Computed values

At the DFT-r2SCAN level, V2TiReS8 (Pm) (remark: doubtful: it includes the strain energy of another functional's geometry) shows an energy measured from that of the Pmm2 ordering with an unlike-pair fraction of 57% of 11.78 meV atom⁻¹.